Crystal, Case, Functional, Remark, Peak retarding force on the leaving fragment [eV/Å], Δz at F_max for the departing fragment [Å]
"m-HfO₂(-111) (bare, then O exchanged for 2 F, 3.1/nm²)", "recoil ejection of HfF from the surface, outward-normal kick to the whole HfF group incl. shared ligands, 4 Hf-O, 2 Hf-F and 1 F-Hf bonds to the surface, Hf 1.78 Å below the highest atom, 1.31 nm² cell, 0 K, one trajectory, 16.55 eV recoil, departing fragment = kicked atoms plus ligands that stayed on them, minus any that broke away", r2SCAN molecular dynamics, "may be off, as the trajectory didn't conserve energy well", 7.10, 0.74